DFT results

r²SCAN+rVV10 gives the etch step (*O)2SiF(OH) + HCl(g) → (*O)SiClF(OH) + *OH (HCl breaking the Si-O back bond) on α-quartz SiO2(0001) with 9.7 geminal OH groups per nm² (surface unit cell of 1.44 nm²) (remark: the saddle covers only part of the step) a Si-Cl distance at the transition state (a bond that the reaction forms) of 2.28 Å, a O-H distance at the transition state (a bond that the reaction forms) of 0.99 Å, a Cl-H distance at the transition state (a bond that the reaction breaks) of 2.54 Å, a Si-O distance at the transition state (a bond that the reaction breaks) of 1.88 Å and a lower bound on the transition state's imaginary frequency of 58 cm-1.
r²SCAN+rVV10 gives the etch step (*Ge)(*Si)SiCl2 + Cl(g) → (*Si)SiCl3 + *Ge• (Cl• breaking the Si-Ge back bond, from the Si side; once the site has reacted with 1 Cl2; Ge in place of one of the site's Si neighbours) on Si(100)(2×1)-Cl, one Cl atop each dimer atom (surface unit cell of 1.18 nm²) (remark: includes the strain of a crowded layer) a Si-Cl distance at the transition state (a bond that the reaction forms) of 3.39 Å, a Si-Ge distance at the transition state (a bond that the reaction breaks) of 2.52 Å and a lower bound on the transition state's imaginary frequency of 41 cm-1.
r²SCAN+rVV10 predicts that the reaction Cl* + SiMe3(NMe2) → NMe2* + SiMe3Cl (SiMe3(NMe2) = (dimethylamino)trimethylsilane) on Cl-covered m-HfO2(-111) (terminal: 2.3 nm⁻², bridging: 6.9 nm⁻²) (1.31 nm² surface unit cell) (remark: includes the strain of a crowded layer) has a Si-Cl distance at the transition state (a bond that the reaction forms) of 2.29 Å, a N-Hf distance at the transition state (a bond that the reaction forms) of 2.29 Å, a Si-N distance at the transition state (a bond that the reaction breaks) of 2.43 Å, a Cl-Hf distance at the transition state (a bond that the reaction breaks) of 2.65 Å, a lower bound on the transition state's imaginary frequency of 136 cm-1 and a zero-point correction to the transition-state energy (relative to the separated reactants) of 0.11 eV.
r²SCAN+rVV10 gives the reaction SiH3(g) + Cl* → SiH3Cl(g) (abstraction by a radical) at a surface Ge atom next to Ge on chlorine-passivated silicon (001) surface with 2×1 periodicity (surface cell area 2.36 nm²) a Si-Cl distance at the transition state (a bond that the reaction forms) of 3.04 Å, a Ge-Cl distance at the transition state (a bond that the reaction breaks) of 2.20 Å and a lower bound on the transition state's imaginary frequency of 62 cm-1.
r²SCAN+rVV10 gives the reaction Si(nPr)Cl3 → Si(nPr)Cl2* + Cl* (Si(nPr)Cl3 = trichloro(propyl)silane) on bare TiN(100) (1.16 nm² cell) a Si-Cl distance at the transition state (a bond that the reaction breaks) of 3.44 Å, a lower bound on the transition state's imaginary frequency of 42 cm-1 and a zero-point correction to the transition-state energy (relative to the separated reactants) of 0.01 eV.
r²SCAN+rVV10 gives the etch step (*NH)2(*O)SiF + HCl(g) → (*NH)(*O)SiClF + *NH2 (HCl breaking the Si-N back bond) on amorphous Si2N2O with 1.7 NH2, 3.4 OH and 3.4 NH per nm² (at the Si that starts bonded to F at 1.59, O at 1.64, N at 1.69 and N at 1.71 Å, whose 1.71 Å bond breaks, 1.18 nm² cell) (remark: one patch of a glass that a learned potential made; one site of one small amorphous model; the saddle covers only a later part of the step; the surface is metastable, as it has a lower form) a Si-Cl distance at the transition state (a bond that the reaction forms) of 2.44 Å, a N-H distance at the transition state (a bond that the reaction forms) of 1.03 Å, a Cl-H distance at the transition state (a bond that the reaction breaks) of 2.18 Å and a Si-N distance at the transition state (a bond that the reaction breaks) of 1.88 Å.
r²SCAN+rVV10 gives the reaction SiH2Cl* → SiH2* + Cl* (further dissociation; following SiH2Cl2 → SiH2Cl* + Cl*; the grafted Si is bonded to three Ru of the surface) on bare Ru(0001) (1.01 nm² cell) (remark: a ligand had already left the adsorbed group, unlike in the equation; the starting fragment isn't quite the equation's) a Si-Cl distance at the transition state (a bond that the reaction breaks) of 2.51 Å and a lower bound on the transition state's imaginary frequency of 123 cm-1.
r²SCAN+rVV10 gives the etch step (*C)3SiH + HCl(g) → (*C)2SiHCl + *CH (HCl breaking the Si-C back bond) on H-covered 4H-SiC(0001) with one adatom bound to each topmost Si (0.98 nm² supercell) (remark: on the hexagonally stacked one of this polytype's two terraces) a Si-Cl distance at the transition state (a bond that the reaction forms) of 2.54 Å, a C-H distance at the transition state (a bond that the reaction forms) of 1.32 Å, a Cl-H distance at the transition state (a bond that the reaction breaks) of 1.65 Å, a Si-C distance at the transition state (a bond that the reaction breaks) of 2.17 Å and a lower bound on the transition state's imaginary frequency of 721 cm-1.